Computed values

According to LAK on r2SCAN geometries, an In atom (bonded to 6 O at 2.06 to 2.56 Å) in low-density a-InGaZnO4 (ρ = 4.75 g/cm³) (defect-free, melt-quenched sample 1) (remark: such values missed their lab check, which had only other elements; a learned potential made the glass) has a ¹¹⁵In nuclear quadrupole coupling constant (C_Q) of 355 MHz.
According to HSE06 on r2SCAN geometries, an In atom (bonded to 5 O at 1.99 to 2.30 Å) in amorphous In-Ga-Zn-O (In:Ga:Zn = 5:1:3) (defect-free, melt-quenched sample 3) (remark: such values missed their lab check, which had only other elements; a learned potential made the glass) has a ¹¹⁵In nuclear quadrupole coupling constant (C_Q) of 171 MHz.
According to LAK on r2SCAN geometries, an In atom (bonded to 6 O; 3.99 Å from the defect) at an O vacancy holding one H (charge +1; as H on metal; the missing O was bonded to 3 In; nearest metals In at 2.1 Å, In at 2.1 Å, In at 2.1 Å, Ga at 3.5 Å and In at 3.8 Å) in amorphous In-Ga-Zn-O (In:Ga:Zn = 3:1:1) (remark: such values missed their lab check, which had only other elements; a learned potential made the glass) has a ¹¹⁵In nuclear quadrupole coupling constant (C_Q) of -206 MHz.
According to r2SCAN, an In atom (bonded to 6 O; 3.84 Å from the defect) at an O vacancy holding one H (charge -1; as H on metal; the missing O was bonded to 3 In; nearest metals Ga at 1.6 Å, In at 2.1 Å, In at 2.1 Å, In at 2.2 Å and In at 3.9 Å) in amorphous In-Ga-Zn-O (In:Ga:Zn = 10:1:1) (remark: such values missed their lab check, which had only other elements; a learned potential made the glass; it may ionize in a larger cell; metals trap two of the electrons, and in HSE06 such forms are almost never as stable as charge +1) has a ¹¹⁵In nuclear quadrupole coupling constant (C_Q) of 174 MHz and an asymmetry parameter of the nuclear quadrupole interaction of 0.62.